First-principles data

At the r2SCAN level, In3Al2P3As2 in R3m (-1.2% biaxial strain in the (0001) plane) shows a theoretical band gap Eg of 1.14 eV.